Computed values

- Cd3SeTe2 in I4/mmm: WC frequency of the lowest Γ-point optical mode (negative values denote imaginary frequencies) 17.52 1/cm
- NaTiTa2O6 in Fm-3m: MACE-MPA-0 (machine-learned potential) frequency of the lowest Γ-point optical mode (negative values denote imaginary frequencies) -201.6 1/cm
- AsCl3 in R-3, at 4 GPa: HSE06+D3 frequency of the lowest Γ-point optical mode (negative values denote imaginary frequencies) 69.29 1/cm
- PtCdIn in P4/nmm: PET-OMat-S (machine-learned potential) frequency of the lowest Γ-point optical mode (negative values denote imaginary frequencies) 60.39 1/cm
- CsBaHgBi in F-43m: PBEsol frequency of the lowest Γ-point optical mode (negative values denote imaginary frequencies) 32.64 1/cm, ne − no 0.000
- NaBaCoH6 in F-43m: PBEsol frequency of the lowest Γ-point optical mode (negative values denote imaginary frequencies) 121.7 1/cm
- C22H18O2 in P-1, at 2 GPa: r²SCAN+D3(BJ) frequency of the lowest Γ-point optical mode (negative values denote imaginary frequencies) 56.84 1/cm
- SrCd2As2 in P-3m1, -0.8% uniaxial strain along [0001]: LDA frequency of the lowest Γ-point optical mode (negative values denote imaginary frequencies) 62.96 1/cm
- CoNi3Cu2 in P3m1: PET-OMat-S (machine-learned potential) frequency of the lowest Γ-point optical mode (negative values denote imaginary frequencies) 67.83 1/cm
- PbZnS2 in P3m1: PET-MAD-S 1.6 (machine-learned potential) frequency of the lowest Γ-point optical mode (negative values denote imaginary frequencies) 29.64 1/cm
- BiPTe in Pnma: PET-MAD-S 1.6 (machine-learned potential) frequency of the lowest Γ-point optical mode (negative values denote imaginary frequencies) 31.27 1/cm
- C4H4N6S5 in P21/c: rVV10 frequency of the lowest Γ-point optical mode (negative values denote imaginary frequencies) 37.73 1/cm